According to r2SCAN with HSE06's shift, a-SnO2-ZnO-SiO2-Ga2O3 (molar ratio 33.5:32.4:25.9:8.1) (remark: a learned potential made the glass) has a refractive index at 633 nm of 1.860.